HSE predicts that the Mn-B pair (MnGa–BGa) in wurtzite GaN (charge +2, spin 1, about Cs symmetry, nucleus: Ga with 4 N at 1.93 to 2.03 Å, 3.19 Å from the atom with the most spin, mean of 2 alike) (remark: the isotropic part lacks core polarization) has an isotropic ⁶⁹Ga hyperfine coupling a of 27.7 MHz and an axial ⁶⁹Ga hyperfine coupling b (A∥ = a + 2b) of 1.91 MHz.